DFT results

According to MVS, La2RuSi (R3m) has a density of states within about 0.2 eV of the Fermi level of 0.948 states/eV per atom and a mean Fermi velocity of 2.273 10⁵ m/s.
At the HSE06 level, the (110) surface of Zr5Fe4Rh (P4/mmm) (6.7 Å film) shows a density of states within about 0.2 eV of the Fermi level of 0.515 states/eV per atom, a spin polarisation near the Fermi level of -9.99 % and a largest spin moment on one atom of 2.918 μB.
At the r²SCAN level, a (100) slab of Co2PtNi4 (Imm2, No. 44) (slab thickness = 3.8 Å) shows a density of states within about 0.2 eV of the Fermi level of 0.906 states/eV per atom, a spin polarisation near the Fermi level of -66.42 % and a largest spin moment on one atom of 2.239 μB.
At the HSE06 level, the (10-10) surface of Zn2Al7 (P-31m) (16.9 Å film) (remark: doubtful) shows a density of states within about 0.2 eV of the Fermi level of 0.335 states/eV per atom.
At the LDA level, YZn2Ga2 (I4/mmm) shows a density of states within about 0.2 eV of the Fermi level of 0.242 states/eV per atom.
At the PBEsol level, a (100) slab of ScHfSn (P4/nmm, No. 129) (slab thickness = 6.3 Å) shows a density of states within about 0.2 eV of the Fermi level of 1.282 states/eV per atom.
At the BEEF-vdW level, a nanosheet of Fe2NiTe2 (Ibam, No. 72) (2L) shows a density of states within about 0.2 eV of the Fermi level of 0.950 states/eV per atom, a spin polarisation near the Fermi level of -23.16 % and a largest spin moment on one atom of 2.659 μB.
According to r²SCAN, the (110) surface of Y5Ru4Ni (P4/mmm) (4.8 Å film) (remark: doubtful) has a density of states within about 0.2 eV of the Fermi level of 0.628 states/eV per atom.
According to r²SCAN+rVV10, the (100) surface of SrPdAl3 (I4mm) (6.5 Å film) (remark: doubtful) has a density of states within about 0.2 eV of the Fermi level of 0.458 states/eV per atom.
According to LDA, NbMo2SSe5 (Cm) has a density of states within about 0.2 eV of the Fermi level of 0.382 states/eV per atom.
At the r²SCAN+SOC level, a (100) slab of CaPd2GeSi (I4mm, No. 107) (slab thickness = 8.4 Å) shows a density of states within about 0.2 eV of the Fermi level of 0.535 states/eV per atom.
According to r²SCAN+SOC, a (100) slab of PtAu (Cmmm, No. 65) (slab thickness = 5.6 Å) (remark: doubtful) has a density of states within about 0.2 eV of the Fermi level of 0.765 states/eV per atom.
At the vdW-DF2 level, a (10-10) slab of HfPtAl (P-62m, No. 189) (slab thickness = 6.1 Å) shows a density of states within about 0.2 eV of the Fermi level of 1.036 states/eV per atom.
According to PBEsol, a (10-10) slab of Ca2Mg3Ir (P6_3/mmc, No. 194) (slab thickness = 15.3 Å) has a density of states within about 0.2 eV of the Fermi level of 0.644 states/eV per atom.
According to PBEsol, a (10-10) slab of ZrCoZn (P-62m, No. 189) (slab thickness = 17.6 Å) has a density of states within about 0.2 eV of the Fermi level of 0.835 states/eV per atom.
At the PBEsol+SOC level, uranium dibismuthide (P4/nmm, No. 129) (remark: not the ground state) shows a density of states within about 0.2 eV of the Fermi level of 1.956 states/eV per atom, a largest spin moment on one atom of 1.532 μB and a largest orbital moment on one atom, in size of 2.546 μB. In the lab, it shows an ordered moment of 2.1 μB (Cu2Sb type, for U, neutron diffraction).
At the MS-B86bl level, the (010) surface of Pd2In (Pnma) (4.2 Å film) (remark: doubtful: the cells may differ in a second way, such as a distortion that only some of them made, so their differences needn't come from the stated change) shows a density of states within about 0.2 eV of the Fermi level of 0.486 states/eV per atom.
According to HSE12s, a (10-10) slab of PdNi5 (P-62m, No. 189) (slab thickness = 11.3 Å) has a density of states within about 0.2 eV of the Fermi level of 0.211 states/eV per atom, a spin polarisation near the Fermi level of 4.07 % and a largest spin moment on one atom of 1.315 μB.
According to HSE06, a (10-10) slab of Y3Ir2NiAl3 (P-62m, No. 189) (slab thickness = 17.9 Å) has a density of states within about 0.2 eV of the Fermi level of 0.529 states/eV per atom.
According to r²SCAN, a (010) slab of Sc5S6 (C2/m, No. 12) (slab thickness = 16.3 Å) has a density of states within about 0.2 eV of the Fermi level of 0.450 states/eV per atom.
At the PBEsol level, a (001) slab of NbRhNi2 (Pmmn, No. 59) (slab thickness = 4.6 Å) shows a density of states within about 0.2 eV of the Fermi level of 0.788 states/eV per atom.
According to LDA, a (11-20) slab of In2TeSe (R-3m, No. 166) (slab thickness = 8.5 Å) has a density of states within about 0.2 eV of the Fermi level of 0.187 states/eV per atom.
According to TM, Sc3Zn4Al2 (C2/m, No. 12) has a density of states within about 0.2 eV of the Fermi level of 0.662 states/eV per atom.
At the HSE06 level, the (101) surface of BaRh2Ge2 (I4/mmm) (3.9 Å film) (remark: doubtful) shows a density of states within about 0.2 eV of the Fermi level of 0.503 states/eV per atom.